Calculated properties

| compound | symmetry | case | method | calculated VBM–CBM gap [eV] |
|---|---|---|---|---|
| PbCdSn2Se4 | P2/m | +1.6% biaxial strain in the (001) plane, other dimensions held | HSE06 hybrid DFT | 0.00 |